Formula, System, Method, Remark, "Impurity segregation energy from substitutional solution in bulk ruthenium, energetically most favourable site (negative if bound) [eV]"
P at the Σ7 symmetric tilt grain boundary with [0001] tilt axis and (21-30) boundary plane in hcp Ru, solute coverage of one atom per 0.61 nm², PBEsol, the same calculation in r2SCAN missed its lab check, -2.19